Simulation summary

compound  space group  method  result
YGa3N4  No. 8  the study of doping limits (r2SCAN, against HSE06's band edges)  n-type doping limit below the conduction-band bottom -1.10 eV; p-type doping limit above the valence-band top 1.05 eV; higher doping limit 1.05 eV
CdIn2S4  Fd-3m  the study of doping limits (r2SCAN+rVV10, against HSE06's band edges)  n-type doping limit below the conduction-band bottom -0.369 eV; p-type doping limit above the valence-band top 1.08 eV
K3I2Br  No. 164  the study of doping limits (r2SCAN+rVV10, against HSE06's band edges)  n-type doping limit below the conduction-band bottom -0.46 eV
TbSnO3Cl  No. 12  the study of doping limits (r2SCAN, against HSE06's band edges)  n-type doping limit below the conduction-band bottom 0.50 eV; p-type doping limit above the valence-band top 1.25 eV